r²SCAN+rVV10 gives initially clean Al(100) after adsorption of 25.1 F atoms per nm² (cell area 1.27 nm²) (remark: a rebuilt layer, which a real surface needn't reach; from a provisional projection) an initial (pre-modification) average ICOHP of the surviving Al–Al back bonds of a lifted surface Al that gains 6 F from the added atoms of -2.58 eV and an ICOHP_avg of the unbroken back bonds to Al following modification (raised surface Al bearing 6 added F) of -0.75 eV.